1. Nb-Mn-Al compound NbMnAl in P6₃/mmc: MACE-MPA-0 (machine-learned potential) elastic stiffness coefficient c44 33.45 GPa, Poisson's ratio (Hill) 0.347, isotropic aggregate V_P 5.481 km/s, transverse acoustic velocity v_T in polycrystalline form 2.652 km/s, θ_D^el 358.0 K
2. CdBe4S2Se3 in I-4m2: PET-OMat-S (machine-learned potential) heat of formation -0.80 eV atom⁻¹
3. HgCd₄SeTe₄ in I4mm: GGA-PBEsol average DOS within approximately ±0.2 eV of the Fermi level 0.419 states/eV per atom
4. Rh₂Sr₂GeSi in P4mm, under biaxial strain of -2% in the (001) plane: LDA (remark: doubtful: it relaxed to a cell whose proportions differ from the given one's by over 8%) V/N 22.3 Å3/atom
5. manganese platinum sulfide MnPtS₂ in R-3m: PET-OMat-S (machine-learned potential) softest optical mode frequency at q = 0 (negative if unstable) 88.14 1/cm
6. Cr-Fe-Al compound CrFe₅Al₂ in I4/mmm: r²SCAN (remark: doubtful: it relaxed to a cell whose proportions differ from the given one's by over 8%) elastic stiffness coefficient c13 102.9 GPa, elastic stiffness coefficient c33 250.8 GPa, elastic stiffness coefficient c44 103.3 GPa, maximum atom-resolved spin moment 2.737 μB, orbital magnetic moment of the most magnetic element 0.051 μB, Poisson's ratio (Hill) 0.315
7. cadmium tin oxide CdSn₃O₄ in I4mm, P = 6 GPa: r2SCAN+rVV10 theoretical VBM–CBM gap 0.39 eV
8. manganese platinum nickel nitride MnPtNi₂N in P4/mmm, parallel spin alignment: GGA-PBEsol V/N 10.9 Å3/atom
9. willemite-II Si₃N₄ in I-43d, under biaxial strain of +1.5% in the (001) plane: GFN1-xTB (tight binding) (remark: doubtful) hole effective mass m_h* harmonically averaged over directions 2.408 m0
10. copper molybdenum chloride Cu₂MoCl₆ in R-3: r2SCAN+D3(BJ) V/N 21.4 Å3/atom
11. sodium mercury selenide NaHgSe in C2/m, [001] axis strained by +2%, remaining dimensions unchanged: r²SCAN hole effective mass m_h* harmonically averaged over directions 0.552 m0
12. C₅H₅Cl₃Hf in P2₁/m, P = 1.5 GPa: HSE06+D3 V/N 13.8 Å3/atom
13. Cu-Al compound Cu₄Al in P2₁3, under biaxial strain of -1% in the (110) plane: EAM (force field) V/N 13.1 Å3/atom
14. SrMg2AlGe in I4mm, on the lattice of SrMg2SnGe: r²SCAN mean nearest-neighbour distance 2.881 Å, avg. NN distance at the Al site (5 neighbors) 2.855 Å
15. BaRu2SnO6 in P4/mmm: r2SCAN+rVV10 average DOS within approximately ±0.2 eV of the Fermi level 0.283 states/eV per atom, spin polarization near the Fermi level -43.75 %, maximum atom-resolved spin moment 1.484 μB
16. BaGe3O4 in P-62c: WC V/N 16.6 Å3/atom
17. calcium bismuth oxide Ca₅Bi₂O₂ in P4/mmm, under biaxial strain of +3.6% in the (001) plane: G0W0+BSE median photon energy hν for optical transitions 4.471 eV
18. Mg-Cd-Nb-Bi compound MgCd₃Nb₄Bi₄ in Amm2: r²SCAN heat of formation 0.03 eV atom⁻¹
19. palladium nickel boride PdNi₂B in Cmcm: GAM heat of formation -0.27 eV atom⁻¹
20. CS14 in R-3m, at 4.5 GPa: PET-OMat-S+D3(BJ) (machine-learned potential) softest optical mode frequency at q = 0 (negative if unstable) -40.48 1/cm
21. lead mercury sulfide PbHg₂S₃ in P3m1: DD-PBE0 theoretical minimum vertical band gap 0.877 eV
22. Cd₃SnSeTe₃ in Amm2: LAK theoretical VBM–CBM gap 0.34 eV
23. Ta-W-Fe compound Ta₂WFe in P4/mmm, (001)-layered antiferromagnetic order: r²SCAN net magnetization 0.00 μB per atom
24. Co-Cu compound CoCu₇ in Fm-3m: GGA-PBEsol (remark: not the ground state) lattice parameter a 7.099 Å, density 9.354 g cm⁻³, mean nearest-neighbour distance 2.510 Å